Calculated properties

| Compound | Space group | Functional | Result |
|---|---|---|---|
| hexagonal YCoP | P6₃/mmc, No. 194 | r²SCAN | mean atoms-in-molecules (AIM) basin volume for Y 14.5 Å^3; mean atoms-in-molecules (AIM) basin volume for Co 15.6 Å^3; mean atoms-in-molecules (AIM) basin volume for P 20.4 Å^3 |
| CaLaPuO6 | P-31c | r2SCAN+U | mean atoms-in-molecules (AIM) basin volume for Ca 11.9 Å^3; mean atoms-in-molecules (AIM) basin volume for La 19.9 Å^3; mean atoms-in-molecules (AIM) basin volume for Pu 13.0 Å^3; mean atoms-in-molecules (AIM) basin volume for O 15.9 Å^3 |
| monoclinic Nb₂OF₈ | P2/c, No. 13 | r2SCAN+rVV10 | mean atoms-in-molecules (AIM) basin volume for Nb 9.0 Å^3; mean atoms-in-molecules (AIM) basin volume for O 15.3 Å^3; mean atoms-in-molecules (AIM) basin volume for F 15.3 Å^3 |
| orthorhombic CaNi₅Sn₃ | Cmcm, No. 63 | r²SCAN | mean atoms-in-molecules (AIM) basin volume for Ca 14.4 Å^3; mean atoms-in-molecules (AIM) basin volume for Ni 14.4 Å^3; mean atoms-in-molecules (AIM) basin volume for Sn 22.6 Å^3 |
| monoclinic Sr₈MgPd₂ | C2/m, No. 12 | r²SCAN | mean atoms-in-molecules (AIM) basin volume for Sr 31.3 Å^3; mean atoms-in-molecules (AIM) basin volume for Mg 77.3 Å^3; mean atoms-in-molecules (AIM) basin volume for Pd 57.2 Å^3 |
| monoclinic CaAg₂Au₈ | C2/m, No. 12 | r²SCAN | mean atoms-in-molecules (AIM) basin volume for Ca 11.4 Å^3; mean atoms-in-molecules (AIM) basin volume for Ag 15.7 Å^3; mean atoms-in-molecules (AIM) basin volume for Au 19.6 Å^3 |
| tetragonal La₂ScAgO | P4/mmm, No. 123 | r²SCAN | mean atoms-in-molecules (AIM) basin volume for La 25.7 Å^3; mean atoms-in-molecules (AIM) basin volume for Sc 18.0 Å^3; mean atoms-in-molecules (AIM) basin volume for Ag 34.1 Å^3; mean atoms-in-molecules (AIM) basin volume for O 12.8 Å^3 |
| orthorhombic PtIn₃ | Pnma, No. 62 | r²SCAN | mean atoms-in-molecules (AIM) basin volume for Pt 23.8 Å^3; mean atoms-in-molecules (AIM) basin volume for In 20.8 Å^3 |
| rhombohedral TlYS₂ | R3̄m, No. 166 | r2SCAN+rVV10 | mean atoms-in-molecules (AIM) basin volume for Tl 29.3 Å^3; mean atoms-in-molecules (AIM) basin volume for Y 14.5 Å^3; mean atoms-in-molecules (AIM) basin volume for S 29.6 Å^3 |
| rhombohedral Cu₂(SO₄)₃ | R3̄, No. 148 | r²SCAN | mean atoms-in-molecules (AIM) basin volume for Cu 7.7 Å^3; mean atoms-in-molecules (AIM) basin volume for S 3.4 Å^3; mean atoms-in-molecules (AIM) basin volume for O 14.4 Å^3 |
| tetragonal Ta₂FeCo₉ | P4/mmm, No. 123 | r²SCAN | mean atoms-in-molecules (AIM) basin volume for Ta 12.4 Å^3; mean atoms-in-molecules (AIM) basin volume for Fe 10.5 Å^3; mean atoms-in-molecules (AIM) basin volume for Co 11.6 Å^3 |
| HfAgAu6 | C2/m | r²SCAN | mean atoms-in-molecules (AIM) basin volume for Hf 12.6 Å^3; mean atoms-in-molecules (AIM) basin volume for Ag 15.6 Å^3; mean atoms-in-molecules (AIM) basin volume for Au 19.0 Å^3 |